mTASK predicts that a sheet of RaGa2Br6 [R3] (2 layers) (remark: doubtful) has a CBM effective mass of 3.39 m0.
rVV10 gives CaSrSCl2 [P2/m, monoclinic] a CBM effective mass of 0.70 m0.
LDA predicts that Rb2CaZn2SeS3 [Cm] has a CBM effective mass of 0.24 m0.
r2SCAN+D3(BJ)-ATM predicts that Nb2BaO6 [Pbam, orthorhombic] has a CBM effective mass of 1.07 m0.
r2SCAN predicts that GaAl3Cu4Te8 [C2, monoclinic] (remark: doubtful) has a CBM effective mass of 0.16 m0.
HSE12 gives a sheet of ZrSe2 [P63mc] (2 layers) a CBM effective mass of 0.39 m0.
PBEsol gives GaAlCs2C4O12 [P-1, triclinic] (remark: doubtful: it relaxed to a cell whose proportions differ from the given one's by over 8%) a CBM effective mass of 1.33 m0.
r2SCAN predicts that Na2InGaSe4 [I-4] has a CBM effective mass of 0.24 m0.
GLLB-SC gives an isolated sheet of Ga4TeSeS2 a CBM effective mass of 0.24 m0.
r2SCAN+rVV10 predicts that PbAtI [Cm, monoclinic] has a CBM effective mass of 0.28 m0.
LDA gives PbNiTh [F-43m, cubic] (remark: doubtful: the gap is so narrow that the bands may be inverted) a CBM effective mass of 0.24 m0.
vdW-DF2 predicts that CuAcF6 [R-3m, rhombohedral] has a CBM effective mass of 1.33 m0.
PBEsol gives Ba2ThCu2Se5 [C2/m] a CBM effective mass of 0.44 m0.
HSEsol gives GaAlInAs2Sb [P1, triclinic] a CBM effective mass of 0.08 m0.
PBEsol gives Rb2Hg4ScAlTe8 [P222] a CBM effective mass of 0.28 m0.
PBEsol predicts that SnAu2SrS4 [I222, orthorhombic] has a CBM effective mass of 0.41 m0.
r2SCAN predicts that Zn3SrBa2O6 [C2, monoclinic] has a CBM effective mass of 0.38 m0.
r2SCAN gives Zn4CdTe5 [Cm, monoclinic] a CBM effective mass of 0.11 m0.
PBEsol gives Na3Ba2CaSb2Bi [Amm2, orthorhombic] a CBM effective mass of 0.31 m0.
rev-vdW-DF2 gives Bi4Se3SCl4 [Pm, monoclinic] a CBM effective mass of 0.35 m0.
TM predicts that an isolated sheet of CrSeI [P21/m, monoclinic] (2-layer slab) (remark: doubtful) has a CBM effective mass of 0.52 m0.
PBEsol gives ScRb2SbTe4 [P2/m, monoclinic] a CBM effective mass of 0.20 m0.
AM05 gives Bi2Cs2O5 [P1, triclinic] (remark: doubtful) a CBM effective mass of 1.09 m0.
r2SCAN+D3(BJ) gives BaSeP2O8 [C2/m, monoclinic] (remark: doubtful) a CBM effective mass of 1.02 m0.
r2SCAN+rVV10 gives an isolated sheet of RhBiBr6 [C2, monoclinic] (2-layer slab) a CBM effective mass of 5.17 m0.
HSE06 predicts that Ga2SrS4 [I422, tetragonal] has a CBM effective mass of 0.42 m0.
MGGAC predicts that InTl2N3O6 [C2, monoclinic] has a CBM effective mass of 1.00 m0.
PBEsol gives Zn3SeTe2 [P63mc] a CBM effective mass of 0.09 m0.
AM05 predicts that SnCs2BrI3 [Immm, orthorhombic] has a CBM effective mass of 0.16 m0.
LDA predicts that MoCu2Se4 [I-42m, tetragonal] has a CBM effective mass of 1.19 m0.
PBEsol gives GaCuZrSe3 [Cmcm, orthorhombic] (remark: doubtful) a CBM effective mass of 0.49 m0.
r2SCAN+D3(BJ) predicts that an isolated sheet of beta-As2Te3 (2-layer slab) has a CBM effective mass of 0.07 m0.